[SevenNet-0 (machine-learned potential)] AsBe2PSr [I4mm]: K_0 = 67 GPa
[PET-MAD-S 1.6 (machine-learned potential)] Mg2CdSc6Zn3 [Cmmm]: K_0 = 64 GPa
[SevenNet-l3i5 (machine-learned potential)] CuGaSTe [I212121]: K_0 = 59 GPa
[DFT-PBEsol] Ag3GeIn2 [P6/mmm]: K_0 = 75 GPa
[PET-OMat-S (machine-learned potential)] Sr2Zn2In2Al3Ga [C2]: K_0 = 44 GPa
[PET-OMAD-S (machine-learned potential)] HfPtRh [Imm2]: K_0 = 194 GPa
[SevenNet-l3i5 (machine-learned potential)] Ga3RhSr [I4mm]: K_0 = 63 GPa
[DFT-HSE06] AlCuIrPt [Pmmm]: K_0 = 230 GPa
[SevenNet-0 (machine-learned potential)] Ag2CS3 [P21/m]: K_0 = 24 GPa
[DFT-PBEsol] Sr2ScAlO6 [Fm-3m]: K_0 = 148 GPa
[PET-MAD-S 1.6 (machine-learned potential)] AlAs7In6 [I-4m2]: K_0 = 57 GPa
[MACE-MPA-0 (machine-learned potential)] CdCu2S2SiTe2 [C2]: K_0 = 52 GPa
[SevenNet-0 (machine-learned potential)] CuMoRu5W [Amm2]: K_0 = 279 GPa
[MACE-MPA-0 (machine-learned potential)] Ba4PC [P2/m]: K_0 = 13 GPa
[DFT-r2SCAN] GaLa3O [Pm-3m]: K_0 = 73 GPa
[PET-MAD-S 1.6 (machine-learned potential)] SiWZr [Ima2]: K_0 = 175 GPa